DFT results

| crystal | case | theory | remark | ε(+1/0) − E_VBM, Al0.25Ga0.75N [eV] |
|---|---|---|---|---|
| N dangling bond + H, backed by two Si, near the interface of Si3N4 on polar Al0.25Ga0.75N faces | 2.8 Å on the a-Si3N4 side of interface 1, Al0.25Ga0.75N(0001) metal face | r2SCAN | one site in one model; one charge is only metastable; the glass itself may hold the carrier; a lower structure may be missing; the carrier is trapped on other atoms nearby; the same calculation in HSE06 missed its lab check | 0.41 |